hexagonal wurtzite ZnO(0001) surface hydroxylated with 5.6 bridge-bonded OH per nm², reaction OH* + tBuOH → OtBu* + H2O (surface group's replacement), 1.08 nm² supercell by r2SCAN+rVV10 (remark: the polar slab has an unscreened field; the product isn't quite the equation's) => length of the newly formed Zn-O bond in the product 1.91 Å
(010)-oriented β-Ga2O3 with a hydroxylated surface, 5.8 terminal and 5.8 bridge-bonded OH per nm², reaction O-ZnMe* + H2O → O-Zn(OH)* + CH4 (co-reactant's ligand exchange; following O-H* + ZnMe2 → O-ZnMe* + CH4; the grafted Zn is bonded to one O and two OH of the surface), 1.37 nm² supercell by r2SCAN+rVV10 => length of the newly formed Zn-O bond in the product 1.96 Å